With transition-state theory on r2SCAN+rVV10 (no better than guessing on published processes), we obtain for the initial uptake of (tert-butylimido)tris(dimethylamido)tantalum with no inhibitor on W(110) (clean) vs. a-SiO₂ (4.1 OH nm⁻²) (precursor at 10 Pa) (remark: this method missed its lab check on sticking probabilities; first steps on ideal surfaces, not a film's selectivity; one patch of a glass that a learned potential made; the slab has a lower form; this approach missed its lab check on selectivity; uptake on W(110) may be too high) a log10 of the uptake rate on W(110) over that on SiO2 (150 °C) of 0.0, a log10 of the uptake rate on W(110) over that on SiO2 (250 °C) of 0.0 and a log10 of the uptake rate on W(110) over that on SiO2 (350 °C) of 0.1.